Simulation summary

InTlSr2Br2Cl4 (P1) by LDA (remark: doubtful: it includes the strain energy of another functional's geometry) → energy of mixing from Sr2TlInBr6 and Sr2TlInCl6 in the R3 structure 0.200 meV/atom